{"formula": "amorphous HfO2 with 6.7 F per nm²", "case": "Al atom (bonded to 3 C, and to O of the surface) of intact adsorbed AlMe3, coverage 0.84 per nm²", "xc": "HSE06 ΔSCF on r2SCAN+rVV10 geometries", "remark": "its lab check passed, but had no case like this; one small patch, and a learned potential made the glass; the surface is metastable, as it has a lower form; its calibration, in a metal, may not carry over", "binding energy E_b of the aluminum 2p3/2 level with respect to the vacuum level of the surface without adsorbates (calibrated to one measured line) [eV]": 78.23}
{"formula": "initially bare InP(110), after adsorbing 10.9 Br per nm²", "case": "removal of one surface atom as PBr3(g), 1.47 nm² cell", "xc": "RPBE//r2SCAN+rVV10", "remark": "not checked against measurements; a rebuilt layer, which a real surface needn't reach; an upper bound", "energy cost of removal at the easiest site found, with any ligands abstracted from the surface [eV]": 1.36}
{"formula": "clean (110) surface of In0.5Ga0.5As", "case": "Si atom (in Cl5Si2; bonded to 2 Cl and Si, and to As of the surface) of reacted Si2Cl6 (split into Cl5Si2 (on As) and Cl (on Ga)), at a coverage of 0.69/nm²", "xc": "HSE06 ΔSCF on r2SCAN+rVV10 geometries", "remark": "not checked against measurements; the alloy is an ordered stand-in; other products may be lower", "Si 2p3/2 core-electron binding energy shift (ΔCEBE) relative to Si bound to 3 Cl and Si in an isolated Si2Cl6 molecule [eV]": -2.31}
{"formula": "an O vacancy near the interface of SiO2 on the polar faces of 4H-SiC (model 4)", "case": "5.1 Å into the amorphous SiO2 from interface 1, the Si face, (0001), of 4H-SiC against SiO2, total charge 0, reaction: Si-Si + a free H atom → Si• + H-Si, or a bridge of H", "xc": "HSE06 hybrid DFT", "remark": "one path at one site in one model; not checked against measurements", "IS energy w.r.t. neutral site + H atom at infinite separation [eV]": 0.08, "relative energy of the transition state, referenced to the neutral site plus a free H atom [eV]": 0.13, "energy of the final state relative to the neutral site alone and an isolated H atom [eV]": -2.26}
{"formula": "hydroxylated (0001) surface of α-Al2O3 with OH coverages of 5.1 nm⁻² (terminal) and 5.1 nm⁻² (bridging)", "case": "C atom (bonded to 2 H, O and C) of intact adsorbed EtOH, at a coverage of 0.73/nm²", "xc": "PBEsol ΔSCF on r2SCAN+rVV10 geometries", "remark": "a bond of the surface opens", "binding energy E_b of the carbon 1s level with respect to the vacuum level of the surface without adsorbates (calibrated to one measured line) [eV]": 293.17}
{"formula": "clean (001) facet of m-WO3", "case": "band of the Mo-Cl stretch of Cl bonded to Mo (mixed with the W-O stretch of O bonded to Mo and W; one mode per cell) at the reacting site after the step MoO2Cl2 → MoO2Cl* + Cl*, computational cell 1.1 nm² in area", "xc": "r2SCAN+rVV10", "remark": "such values missed their lab check in r2SCAN+rVV10; the product may have lower forms", "harmonic vibrational frequency [1/cm]": 473}
{"formula": "the aqueous cleavage of the Ga-As bond of Ga(OH)2(H2O)-AsH2 (a cluster model of GaAs) by HCl", "case": "3 further explicit waters, etchant at 1 mol/L, its parts already together, an alternative to the lowest path found, direct path with no adduct", "xc": "DLPNO-CCSD(T)/CBS//B3LYP-D4 plus ωB97M-V/SMD solvation", "remark": "this method missed its lab check; the metal has fewer neighbors than in many solids, so may react far more easily than its film; the metal may hold too few waters; ωB97M-V's barriers on metals are below measured ones", "ΔG‡ at 25 °C (maximum rise in G from the reactants or any prior minimum) [kJ/mol]": 89.4}
{"formula": "the reaction CH3CH(CH3)OH* → CH3C(CH3)OH* + H* on Ir(111) precovered with 2.5 Me-amd per nm²", "case": "1.61 nm² cell, Me-amd: N,N'-dimethylacetamidinate", "xc": "harmonic transition-state theory on r2SCAN+rVV10//rev-vdW-DF2", "remark": "the same calculation in rev-vdW-DF2 missed its lab check on clean surfaces' barriers; any barrier to entering the layer is left out; may be too fast, as any rise to the separated fragments isn't counted", "log10(reaction probability per collision from the gas) at 300 °C, site blocking by the layer ignored": -3.8}
{"formula": "AlN(10-10) fully covered with Al-OH and N-H groups (one OH per top Al, one H per top N)", "case": "Cl atom (bonded to Mo; one of 2 alike) of intact adsorbed MoO2Cl2, at a coverage of 1.08/nm²", "xc": "PBEsol ΔSCF on r2SCAN+rVV10 geometries", "remark": "its lab check passed, but had no case like this; the surface is metastable, as it has a lower form", "binding energy E_b of the chlorine 2p3/2 level with respect to the vacuum level of the surface without adsorbates (calibrated to one measured line) [eV]": 203.46}
{"formula": "2-atom Zn cluster on θ-TaN(0001) with a full layer of NH in the sites of the next N", "case": "most favorable lying-down configuration", "xc": "DFT (PBEsol)", "remark": "an idealized termination", "d_min(Zn-Zn) in the cluster [angstrom]": 2.84, "closest contact with a surface H atom [angstrom]": 2.51, "Bader net charge on the supported cluster (positive = electron-deficient) [e]": 0.04, "net Hirshfeld spin moment of the cluster [Bohr magnetons]": 0.0, "cluster adhesion energy referenced to the unrelaxed gas-phase cluster in its supported shape (positive means bound) [eV]": 0.28}
{"formula": "indium zinc oxide (amorphous, 1 In per 2 Zn)", "case": "O atom (bonded to 2 In and 2 Zn; 3.98 Å from the defect) at interstitial H (charge -1; as a hydroxyl; nearest metals Zn at 2.3 Å, Zn at 2.5 Å, In at 2.6 Å, In at 2.6 Å and In at 2.8 Å)", "xc": "r2SCAN meta-GGA", "remark": "not checked against measurements; a learned potential made the glass; it may ionize in a larger cell; metals trap two of the electrons, and in HSE06 such forms are almost never as stable as charge +1; includes a lasting rearrangement of the glass; without the cell's charged background, about 0.2 eV higher per unit of positive charge; with the core hole its sign may differ", "initial-state contribution to the O 1s binding energy shift from the average over O atoms in the defect-free film [eV]": 0.04, "O 1s binding energy shift in the initial-state approximation, relative to the same atom without the defect [eV]": 0.13}
{"formula": "a single Mg adatom at a B step (with a triangular microfacet) of Hf(0001)", "xc": "transition-state theory on r2SCAN+rVV10 with PBEsol's prefactor", "remark": "this method missed its lab check on barriers; the slab's magnetism may be an artefact", "rate constant k(25 °C) per path for terrace hops [s⁻¹]": 1.2e+10, "rate constant k(100 °C) per path for terrace hops [s⁻¹]": 3.6e+10, "rate constant k(250 °C) per path for terrace hops [s⁻¹]": 1.3e+11}
{"formula": "H2O2(ads) → 2 OH(ads) on Mo(110) with 8.9 preadsorbed Cl atoms per nm²", "case": "slab area 1.12 × 10⁻¹⁴ cm² per cell", "xc": "r2SCAN+rVV10//rev-vdW-DF2", "remark": "the same calculation in rev-vdW-DF2 missed its lab check on clean surfaces' barriers; the layer rearranges into a higher form than its reference, and a lower one may exist; the barrier may be too high, as the path starts above the reactants' lowest state; the saddle is mainly another motion than the bond's breaking", "reverse E_a relative to isolated adsorbed products [eV]": 5.97}
{"formula": "bare Pd(111)", "case": "C atom (bonded to 3 H and Si; one of 3 alike) of intact adsorbed SiMe3(NMe2), coverage 0.95 per nm²", "xc": "r2SCAN ΔSCF on r2SCAN+rVV10 geometries", "remark": "its lab check passed, but had no case like this", "C 1s BE (vs. E_F, one-point calibration to experiment) [eV]": 283.69}
{"formula": "OH/H-terminated Si(100)-(2×1) (one of each per dimer, all OH on the same side of the dimer row)", "case": "reaction O-H* + ZrCp(NMe2)3 → O-Zr(C5H5)(NMe2)2* + HNMe2 (first ligand exchange), simulation box cross-sectional area: 1.18 nm2", "xc": "transition-state theory on rev-vdW-DF2//r2SCAN+rVV10", "remark": "r2SCAN+rVV10 missed its lab check on barriers; a barrierless path may exist; the saddle may be that of another motion", "lg k, k in s⁻¹, for barrier crossing from an intermediate at 100 °C": 11.3, "lg k, k in s⁻¹, for barrier crossing from an intermediate at 200 °C": 11.6, "lg k, k in s⁻¹, for barrier crossing from an intermediate at 300 °C": 11.8, "lg k, k in s⁻¹, for barrier crossing from an intermediate at 400 °C": 11.9}
{"formula": "MgO", "sg": "Fm-3m", "case": "N on O's site next to a vacancy of Mg, charge -1, spin 1, about C2v symmetry, nucleus: Mg with 5 O at 2.03 to 2.15 Å and 1 N at 2.19 Å, 2.19 Å from the atom with the most spin, mean of 4 alike", "xc": "PBEsol on HSE06 geometries", "remark": "the isotropic part lacks core polarization", "²⁵Mg isotropic hyperfine coupling constant [MHz]": 1.62, "anisotropic ²⁵Mg hyperfine coupling constant b (A∥ = a + 2b) [MHz]": -0.46}